DFT results

famatinite-type Ga0.75Al0.25As
functional: r²SCAN
D_calc: 4.88 g/cm³
E_hull (compound itself excluded from the hull): 3 meV per atom
cohesion energy: 3.44 eV atom⁻¹